PBEsol on HSE06 geometries predicts that Au on Si's site next to interstitial C in diamond cubic Si (Fd-3m) (charge -2, spin 1/2, about Cs symmetry, nucleus: Au with 5 Si at 2.42 to 2.52 Å, part of the defect, 3.48 Å from the atom with the most spin) (remark: transition-metal guests' couplings missed their lab check; another electronic state than HSE06's) has an isotropic ¹⁹⁷Au hyperfine coupling a of -6.90 MHz and an axial ¹⁹⁷Au hyperfine coupling b (A∥ = a + 2b) of 10.6 MHz.

RPBE//r²SCAN+rVV10 predicts that the etch step (*O)3TiF + HF(g) + H2O(g) → (*O)2TiF2···*OH + H2O(g) (HF adding across the Ti-O back bond, with H2O as the proton's relay; Ti in place of the reacting Si atom) on low-cristobalite SiO$_{2}$(101) carrying 4.9 single silanol (≡Si–OH) sites per nm² (1.63 nm² surface cell) (remark: not checked against measurements; a lower adsorbed state, with the proton already passed, may exist) has a co-adsorption energy of both molecules before reaction (negative if bound) of -0.70 eV.

r²SCAN+rVV10 predicts that a Si atom (bonded to C and 3 Cl) of gaseous trichloro(propyl)silane (Si(nPr)Cl3) (isolated molecule) has a bond length Si-C of 1.85 Å and a bond length Si-Cl of 2.04 Å.

harmonic transition-state theory on RPBE//rev-vdW-DF2 predicts that Ni(CO)* → Ni* + CO* on the Al/Ni-terminated (110) surface of NiAl has a log10 of the forward rate constant in s⁻¹ (200 °C) of 3.2, a log10 of the forward rate constant in s⁻¹ (300 °C) of 4.8, a log10 of the forward rate constant in s⁻¹ (400 °C) of 5.9 and a log10 of the backward rate constant in s⁻¹ (300 °C, per site at unit coverages) of 9.9.

r²SCAN+rVV10 gives one CO2 molecule in amorphous SiO$_{2}$ (OH/Si = 1/6, modeled as Si$_{36}$O$_{75}$H$_{6}$) (at one cell's bottleneck, in a ring of 10 Si and 10 O atoms, centred 1.91 Å from the nearest atom of the undisturbed glass, closest contact O to H 2.18 Å, at the transition state) (remark: the glass is a bond-switching model) a harmonic wavenumber of the guest with the glass held still (7th highest mode) of 200 cm-1 and a harmonic wavenumber of the guest with the glass held still (8th highest mode) of 140 cm-1.

r²SCAN+rVV10 gives a Cl atom (bonded to Si; one of 3 alike) of intact adsorbed Si2Cl6 on bare MgO (100) substrate (adsorbed at a surface density of 0.71 × 10¹⁴ per cm²) (remark: a bond of the surface opens) a bond length Cl-Si of 2.07 Å and a height above the adsorbate-free surface's top heavy atom of 3.1 Å.

harmonic transition-state theory on rev-vdW-DF2 gives the reaction H$_{2}$O* + I* → HI* + OH* on Si-terminated TaSi$_{2}$(10$\bar{1}$2) (remark: this method missed its lab check on barriers; the surface itself rearranges) a log10 of the forward rate constant in s⁻¹ (200 °C, per site at unit coverages) of 4.7, a log10 of the forward rate constant in s⁻¹ (300 °C, per site at unit coverages) of 6.0 and a log10 of the forward rate constant in s⁻¹ (400 °C, per site at unit coverages) of 6.8.

RPBE//rev-vdW-DF2 predicts that the reaction Ru(dmbd)(CO)3* + O* → Ru(CO)3* + CH3C(CH2)C(CH2)(CH3)O* on Ru(0001) precovered with 7.5 O per nm² (1.59 nm² cell, dmbd: 2,3-dimethylbutadiene) (remark: an adsorbed state may be short-lived; the barrier may be too high, as the path starts above the reactants' lowest state; only an estimate, as no saddle converged) has an activation barrier from the separately adsorbed reactants of 2.61 eV.